{"compound": "F adatom on clean rutile SnO2(110)", "system": "θ = 0.78 nm⁻²", "method": "r2SCAN+rVV10", "remark": "the gap nearly closes, so it's sensitive to the cell and method", "d_min(F_ads-Sn_surf) [Å]": 1.92}